Calculated properties

Within r2SCAN+rVV10, a neutral Al-on-La antisite (site 1 of 5) in La14YAl (space group P4/mmm) (32-atom cell) is found to have a density of states within about 0.4 eV of the Fermi level of 1.395 states/eV per atom.
The point defect Va(Zr)⁰ (site 2 of 2) in Zr3Ta4C7 (space group P-1, triclinic) (42-atom supercell) was studied in GGA-PBEsol, where its density of states within about 0.4 eV of the Fermi level equals 0.287 states/eV per atom.
B2 YbIn was studied in LDA, where its density of states within about 0.4 eV of the Fermi level equals 4.772 states/eV per atom.
Within AM05, the point defect Hf(Ba) in Ba2CuO3 (space group Immm, orthorhombic) (1 of 10 replaced) is found to have a density of states within about 0.4 eV of the Fermi level of 0.215 states/eV per atom.